Simulation summary

We ran GGA-PBEsol on Sr2MgBN3 (P4/mmm) and found that its elastic constant C13 is 63.26 GPa, its elastic constant C33 is 88.25 GPa, its elastic constant C44 is 10.86 GPa, its Poisson's ratio (Hill average) is 0.360, its longitudinal speed of sound in a polycrystal is 5.376 km/s and its transverse speed of sound in a polycrystal is 2.516 km/s.
We ran GGA-PBEsol on Ca2ZnTe3 (P-3m1, trigonal) and found that its elastic constant C13 is 31.63 GPa, its elastic constant C33 is 79.35 GPa, its elastic constant C44 is 17.58 GPa, its Poisson's ratio (Hill average) is 0.387, its longitudinal speed of sound in a polycrystal is 3.441 km/s and its transverse speed of sound in a polycrystal is 1.477 km/s.
We ran HSE on TiCu2 (P6/mmm, hexagonal) and found that its elastic constant C13 is 70.17 GPa, its elastic constant C33 is 265.7 GPa, its elastic constant C44 is 36.79 GPa, its Poisson's ratio (Hill average) is 0.307, its longitudinal speed of sound in a polycrystal is 5.455 km/s and its transverse speed of sound in a polycrystal is 2.877 km/s.
We ran N12 on Cs3AuI2 (I4/mmm) and found that its elastic constant C13 is 2.26 GPa, its elastic constant C33 is 17.94 GPa, its elastic constant C44 is 2.51 GPa, its Poisson's ratio (Hill average) is 0.274, its longitudinal speed of sound in a polycrystal is 1.772 km/s and its transverse speed of sound in a polycrystal is 0.989 km/s.